First-principles data

triclinic NbS2F2 (P-1, triclinic), at a temperature of 300 K / r2SCAN+rVV10 / lattice thermal conductivity: 13 W/(m K) / isotopically pure lattice thermal conductivity: 13 W/(m K) / lattice thermal conductivity in 100 nm grains: 7.4 W/(m K) / lattice thermal diffusivity: 6.4 mm²/s / isochoric heat capacity: 2.08 MJ/(m³ K) / heat capacity weighted anharmonic linewidth percent of frequency: 1.1